DFT results

crystal & space group & system & functional & remark & result \\
\hline
PbCdSSe & R3m & (11-20) surface, 4.2 Å film & DFT-PBE & doubtful: it includes the strain energy of another functional's geometry & surface energy 0.21 J/m² \\
monoclinic AsPS3 & P21/c, no. 14 & neutral vacancy on the S sublattice (V_S) (site 3 of 3), simulation box of 40 atoms & B3LYP & - & calculated widest gap near the Fermi level 2.730 eV; calculated gap between filled and empty levels 2.730 eV \\
ZnCd2Ga2GeO8 & Cm & - & DFT-PBE & - & density 6.122 g/cm³; mean distance to the nearest neighbour 1.982 Å; lattice constant a 17.79 Å; lattice constant b 3.281 Å; lattice constant c 5.896 Å; β of the conventional cell 96.56 ° \\
Sn3GeN2Br2 & - & 2D slab & DFT-PBE & - & mean distance to the nearest neighbour 2.308 Å; height between the outermost atoms 8.387 Å; lattice constant a 3.669 Å; lattice constant b 4.696 Å; mean distance from Sn to its nearest neighbour 2.239 Å; mean distance from Ge to its nearest neighbour 1.975 Å \\
HfTi3N2 & Amm2 & (010) surface, 6.9 Å film & DFT-r2SCAN & - & work function 3.60 eV \\
orthorhombic Sc2TaNbO8 & Cmmm, no. 65 & (010) surface, slab thickness = 10.4 Å & DFT-PBEsol & - & ionization potential 6.98 eV \\
CoNi3Si8 & Pm-3m & - & DFT-PBE & doubtful & density of states within about 0.4 eV of the Fermi level 0.184 states/eV per atom; energy of mixing from NiSi2 and CoSi2 in the Fm-3m structure -31.08 meV/atom \\
NbWTe3S & - & 2D slab & DFT (LDA) & - & energy of mixing from NbWS4 and NbWTe4 as such sheets 16.31 meV/atom \\